At the PBEsol level, Sb substituting for Se in PdSe2 in Pa-3 (1 in 16) shows a DOS within ~0.4 eV of EF of 0.554 states/eV per atom.

According to PBEsol, a gallium atom occupying a silicon lattice site (next to 1 C) in CGe2Si3 in P3m1 (1 in every 12 substituted) has a DOS within ~0.4 eV of EF of 0.168 states/eV per atom.

At the PBE level, neutral interstitial boron in Al5BN4P2 in P3m1 (supercell of 36 atoms) shows a DOS within ~0.4 eV of EF of 0.103 states/eV per atom.

According to LDA, C2Ge3Si3Sn2 in Cm has a DOS within ~0.4 eV of EF of 0.177 states/eV per atom.

According to r²SCAN, a neutral interstitial carbon atom in fcc Co (supercell of 27 atoms) has a DOS within ~0.4 eV of EF of 0.844 states/eV per atom, a spin polarization near the Fermi level of -66.44 %, a total spin magnetic moment of the cell of 46.48 μ_B and a largest local spin magnetic moment μ_spin of 1.892 μ_B.

At the r²SCAN level, a boron atom occupying a phosphorus lattice site in a sheet of PTe2Ti2 (14.3% B doping) shows a DOS within ~0.4 eV of EF of 0.413 states/eV per atom.

At the PBE level, TiMo3N4 in P-6m2 (under +1.5% of biaxial strain in the (0001) plane) shows a DOS within ~0.4 eV of EF of 0.482 states/eV per atom.

At the PBE level, a gallium atom occupying a tin lattice site (site 1 of 2) in As4LiNaSn4 in P-1 (1 in every 12 substituted) shows a DOS within ~0.4 eV of EF of 0.268 states/eV per atom.

At the r²SCAN+D4 level, a copper atom occupying a lithium lattice site in beta-AlLi (1 in every 16 substituted) shows a DOS within ~0.4 eV of EF of 0.146 states/eV per atom.

At the r²SCAN level, a neutral W vacancy in TaWS3Se in P3m1 (24-atom cell) shows a DOS within ~0.4 eV of EF of 0.576 states/eV per atom.

According to PBEsol, a neutral titanium vacancy (site 3 of 3) in C2Hf2N3Ti3 in R3m (supercell of 40 atoms) has a DOS within ~0.4 eV of EF of 0.275 states/eV per atom.

According to SCAN, Ta substituting for Nb (site 5 of 5) in TiNb7N8 in Pmm2 (14.3% Ta) has a DOS within ~0.4 eV of EF of 0.262 states/eV per atom.

At the PBE level, Zn substituting for Au in W2AuAl5 in P4/mmm (1 in 4) shows a DOS within ~0.4 eV of EF of 0.261 states/eV per atom.

According to rVV10, a neutral interstitial hydrogen atom in 6R-S2Ta in R3m (supercell of 24 atoms) has a DOS within ~0.4 eV of EF of 0.444 states/eV per atom.

At the rSCAN level, CHfOTi in R3m shows a DOS within ~0.4 eV of EF of 0.356 states/eV per atom.

According to PBEsol, B2Co3Ni in Cmmm has a DOS within ~0.4 eV of EF of 0.979 states/eV per atom, a spin polarization near the Fermi level of -42.32 % and a largest local spin magnetic moment μ_spin of 0.981 μ_B.